We ran GGA-PBEsol on ZrNbC2 (R-3m) and found that its average DOS within approximately ±0.4 eV of the Fermi level is 0.298 states/eV per atom. When the point defect Cd_In in InGaBi2 (R-3m) (1 out of 7) is calculated with r²SCAN, the average DOS within approximately ±0.4 eV of the Fermi level is 0.538 states/eV per atom. When the point defect O_i^0 in body-centered cubic gold (calculated in a cell of 32 atoms) is calculated with GGA-PBE, the average DOS within approximately ±0.4 eV of the Fermi level is 0.301 states/eV per atom. When Pd substituting for Ni in Mg2LaNi (Cmcm) (16.7% Pd) is calculated with r²SCAN, the average DOS within approximately ±0.4 eV of the Fermi level is 0.574 states/eV per atom. When Nb3Sb (P42/mmc) (with -2.4% equibiaxial strain applied parallel to (001)) is calculated with GGA-PBE, the average DOS within approximately ±0.4 eV of the Fermi level is 0.544 states/eV per atom. When Cd2NF (R-3m) is calculated with GGA-PBEsol (remark: doubtful), the average DOS within approximately ±0.4 eV of the Fermi level is 0.130 states/eV per atom. When GeSi4C (P3m1) is calculated with SCAN, the average DOS within approximately ±0.4 eV of the Fermi level is 0.099 states/eV per atom. We ran GGA-PBE on B2CTe (R3m) and found that its average DOS within approximately ±0.4 eV of the Fermi level is 0.211 states/eV per atom. We ran AM05 on Fe2P-type Pd2Ge and found that its average DOS within approximately ±0.4 eV of the Fermi level is 0.231 states/eV per atom. We ran GGA-PBEsol on the point defect Ge_Ga (9-fold site) in Ti5Ga4 (P63/mcm) (1 out of 16) and found that its average DOS within approximately ±0.4 eV of the Fermi level is 1.021 states/eV per atom. We ran r2SCAN+D3(BJ)-ATM on Ga4B2P5Sb (P3m1) and found that its average DOS within approximately ±0.4 eV of the Fermi level is 0.095 states/eV per atom. We ran GGA-PBEsol on the point defect Si_Ti^0 in TiIrSi (Pnma) (calculated in a cell of 24 atoms) (remark: doubtful: the average over energy may be far from the value at the Fermi level itself, and can even change the other way) and found that its average DOS within approximately ±0.4 eV of the Fermi level is 0.639 states/eV per atom. We ran optB88-vdW on Bi substituting for Te in PtTe2 (P-3m1) (1 in 18) and found that its average DOS within approximately ±0.4 eV of the Fermi level is 0.368 states/eV per atom. We ran GGA-PBEsol on Mn substituting for Sc in BaSc4Si3 (P4/mmm) (25% Mn) and found that its average DOS within approximately ±0.4 eV of the Fermi level is 0.792 states/eV per atom, its DOS spin polarization near E_F is -11.36 %, its net μ_spin per cell is 3.223 Bohr magnetons and its largest single-site spin moment (m_max) is 3.684 Bohr magnetons. When indium monobismuthide (P4/nmm) (with +0.5% equibiaxial strain applied parallel to (001)) is calculated with DFT-LDA, the average DOS within approximately ±0.4 eV of the Fermi level is 0.375 states/eV per atom. When a neutral P vacancy (next to 2 In and 4 Y) in Y3InP4 (Pm-3m) (32-atom cell) is calculated with r²SCAN, the average DOS within approximately ±0.4 eV of the Fermi level is 0.207 states/eV per atom.